When Al9Pt3Ir3W5Mo4 [No. 1] is calculated with hybrid DFT (HSE06), the energy of mixing from Mo3IrPtAl3 and W3IrPtAl3 in the P3 structure is -0.970 meV/atom.